First-principles data

Within PBEsol, La4YCu5 (P4/mmm) is found to have a formation energy of -0.10 eV per atom.
Within AM05, the point defect Na(Sn) in SnS2 (tin disulfide) (I4_1/amd) (site fraction 1/8) (remark: doubtful: it includes the strain energy of another functional's geometry) is found to have a substitution energy of 1.28 eV.